DFT results

Ir2Cu3Al3 (space group #156), (11-20) surface, 10.4 Å slab | GGA-PBEsol | density of states N(E) averaged over approximately E_F ± 0.2 eV: 0.433 states/eV per atom